Formula & Space group & Theory & Result \\
\hline
ordered Ga0.875Al0.125As & F-43m, cubic & r²SCAN & pressure dependence ∂ν_i/∂P of the highest-frequency vibration 6.4 cm-1/GPa; γ_i of the highest-frequency mode 1.30; min. Grüneisen γ (modes ≥ 50 cm-1) -1.1; K_0 73 GPa \\
Cu3AsSeS3 & Cm, monoclinic & r²SCAN & pressure dependence ∂ν_i/∂P of the highest-frequency vibration 7.2 cm-1/GPa; γ_i of the highest-frequency mode 1.78; min. Grüneisen γ (modes ≥ 50 cm-1) -1.3; K_0 77 GPa \\
Ta7Ir6B8 & P6/m, hexagonal & r²SCAN & pressure dependence ∂ν_i/∂P of the highest-frequency vibration 4.2 cm-1/GPa; γ_i of the highest-frequency mode 1.89; min. Grüneisen γ (modes ≥ 50 cm-1) 1.05; K_0 321 GPa \\
AgMg2AlS4 & I-42m, tetragonal & r²SCAN & pressure dependence ∂ν_i/∂P of the highest-frequency vibration 7.9 cm-1/GPa; γ_i of the highest-frequency mode 1.16; min. Grüneisen γ (modes ≥ 50 cm-1) -1.2; K_0 64 GPa \\
YGaSi & Imma & r²SCAN & pressure dependence ∂ν_i/∂P of the highest-frequency vibration 9.6 cm-1/GPa; γ_i of the highest-frequency mode 1.96; min. Grüneisen γ (modes ≥ 50 cm-1) 1.21; K_0 87 GPa \\
Gd3CuO6 & P-1, triclinic & r²SCAN & pressure dependence ∂ν_i/∂P of the highest-frequency vibration 6.9 cm-1/GPa; γ_i of the highest-frequency mode 1.43; K_0 130 GPa \\
CrB-type ZrPd & - & r²SCAN & pressure dependence ∂ν_i/∂P of the highest-frequency vibration 3.1 cm-1/GPa; γ_i of the highest-frequency mode 2.40; min. Grüneisen γ (modes ≥ 50 cm-1) 0.8; K_0 144 GPa \\
MgCd2ZnTe4 & I-4, tetragonal & r2SCAN+rVV10 & pressure dependence ∂ν_i/∂P of the highest-frequency vibration 10.2 cm-1/GPa; γ_i of the highest-frequency mode 1.71; min. Grüneisen γ (modes ≥ 50 cm-1) -1.0; K_0 44 GPa \\
ordered W0.875Mo0.125Se2 & P-6m2, hexagonal & r2SCAN+rVV10 & pressure dependence ∂ν_i/∂P of the highest-frequency vibration 2.1 cm-1/GPa; γ_i of the highest-frequency mode 0.25; min. Grüneisen γ (modes ≥ 50 cm-1) 0.1; K_0 39 GPa \\
B19 MoRh & Pmma & r²SCAN & pressure dependence ∂ν_i/∂P of the highest-frequency vibration 2.2 cm-1/GPa; γ_i of the highest-frequency mode 2.94; min. Grüneisen γ (modes ≥ 50 cm-1) 1.34; K_0 286 GPa \\
RbTa(PO4)2 & C2/m, monoclinic & r²SCAN & pressure dependence ∂ν_i/∂P of the highest-frequency vibration 6.1 cm-1/GPa; γ_i of the highest-frequency mode 0.11; min. Grüneisen γ (modes ≥ 50 cm-1) -1.0; K_0 24 GPa \\
PrPtAl & Pnma & r²SCAN & pressure dependence ∂ν_i/∂P of the highest-frequency vibration 4.6 cm-1/GPa; γ_i of the highest-frequency mode 1.81; min. Grüneisen γ (modes ≥ 50 cm-1) 1.1; K_0 106 GPa \\